Calculated properties

crystal & functional & remark & ΔE_ads at the bottom of the step, from the free atom (negative for exothermic adsorption) [eV] \\
\hline
lone Zr adatom at a square-microfaceted A step on Pt(111) & RPBE & the same calculation in r2SCAN+rVV10 missed its lab check on metal adatoms; the adatom is metastable, as it's lower once it enters or rearranges the surface & -8.596 \\